- AlP (P-3m1): G0W0 from r2SCAN smallest direct bandgap in single-shot GW (G₀W₀) with spin–orbit effects 2.81 eV, theoretical direct QP gap minus fundamental QP gap (G_0W_0, SOC included) 1.00 eV
- Bi<sub>2</sub>O<sub>3</sub> (Fd-3m): G0W0 from r2SCAN (with r2SCAN's spin-orbit coupling added) smallest direct bandgap in single-shot GW (G₀W₀) with spin–orbit effects 3.96 eV, theoretical direct QP gap minus fundamental QP gap (G_0W_0, SOC included) 0.07 eV
- AlCs<sub>3</sub>O<sub>3</sub> (C2/m): G0W0 from r2SCAN (with r2SCAN's spin-orbit coupling added) smallest direct bandgap in single-shot GW (G₀W₀) with spin–orbit effects 5.24 eV, theoretical direct QP gap minus fundamental QP gap (G_0W_0, SOC included) 0.14 eV
- Se<sub>4</sub>S (C2): G0W0 from r2SCAN (with r2SCAN's spin-orbit coupling added) smallest direct bandgap in single-shot GW (G₀W₀) with spin–orbit effects 2.44 eV, theoretical direct QP gap minus fundamental QP gap (G_0W_0, SOC included) 0.16 eV
- Mg<sub>3</sub>Si<sub>2</sub>Te<sub>6</sub> (P-31c): G0W0 from r2SCAN (with r2SCAN's spin-orbit coupling added) smallest direct bandgap in single-shot GW (G₀W₀) with spin–orbit effects 2.35 eV, theoretical direct QP gap minus fundamental QP gap (G_0W_0, SOC included) 0.00 eV
- CdAl2SiAs4 (I-42m): G0W0 from r2SCAN (with r2SCAN's spin-orbit coupling added) smallest direct bandgap in single-shot GW (G₀W₀) with spin–orbit effects 2.29 eV, theoretical direct QP gap minus fundamental QP gap (G_0W_0, SOC included) 0.02 eV
- Be<sub>2</sub>Ge<sub>2</sub>AsP<sub>3</sub> (C2): G0W0 from r2SCAN (with r2SCAN's spin-orbit coupling added) smallest direct bandgap in single-shot GW (G₀W₀) with spin–orbit effects 1.97 eV, theoretical direct QP gap minus fundamental QP gap (G_0W_0, SOC included) 0.32 eV
- Li<sub>2</sub>Te·2H<sub>2</sub>O (Cmmm): G0W0 from r2SCAN (with r2SCAN's spin-orbit coupling added) smallest direct bandgap in single-shot GW (G₀W₀) with spin–orbit effects 4.60 eV, theoretical direct QP gap minus fundamental QP gap (G_0W_0, SOC included) 0.00 eV
- AlLuO<sub>3</sub> (R3c): G0W0 from r2SCAN (with r2SCAN's spin-orbit coupling added) smallest direct bandgap in single-shot GW (G₀W₀) with spin–orbit effects 7.89 eV, theoretical direct QP gap minus fundamental QP gap (G_0W_0, SOC included) 0.00 eV
- La<sub>4</sub>O<sub>4</sub>SeS<sub>2</sub> (Amm2): G0W0 from r2SCAN (with r2SCAN's spin-orbit coupling added) smallest direct bandgap in single-shot GW (G₀W₀) with spin–orbit effects 3.68 eV, theoretical direct QP gap minus fundamental QP gap (G_0W_0, SOC included) 0.00 eV
- InBrF<sub>2</sub> (Imma): G0W0 from r2SCAN (with r2SCAN's spin-orbit coupling added) smallest direct bandgap in single-shot GW (G₀W₀) with spin–orbit effects 3.12 eV, theoretical direct QP gap minus fundamental QP gap (G_0W_0, SOC included) 0.02 eV
- SiC (Pnnm): G0W0 from r2SCAN smallest direct bandgap in single-shot GW (G₀W₀) with spin–orbit effects 4.12 eV, theoretical direct QP gap minus fundamental QP gap (G_0W_0, SOC included) 0.51 eV
- Ca6Bi2S9 (P-3m1): G0W0 from r2SCAN (with r2SCAN's spin-orbit coupling added) smallest direct bandgap in single-shot GW (G₀W₀) with spin–orbit effects 1.72 eV, theoretical direct QP gap minus fundamental QP gap (G_0W_0, SOC included) 0.01 eV
- SnGe<sub>2</sub>As<sub>3</sub> (C2/m): G0W0 from r2SCAN (with r2SCAN's spin-orbit coupling added) smallest direct bandgap in single-shot GW (G₀W₀) with spin–orbit effects 0.82 eV, theoretical direct QP gap minus fundamental QP gap (G_0W_0, SOC included) 0.00 eV
- W<sub>2</sub>Li<sub>3</sub>N<sub>5</sub> (Cmc2<sub>1</sub>): G0W0 from r2SCAN (with r2SCAN's spin-orbit coupling added) smallest direct bandgap in single-shot GW (G₀W₀) with spin–orbit effects 3.36 eV, theoretical direct QP gap minus fundamental QP gap (G_0W_0, SOC included) 0.27 eV
- γ-LiBO<sub>2</sub>: G0W0 from r2SCAN smallest direct bandgap in single-shot GW (G₀W₀) with spin–orbit effects 10.92 eV, theoretical direct QP gap minus fundamental QP gap (G_0W_0, SOC included) 0.09 eV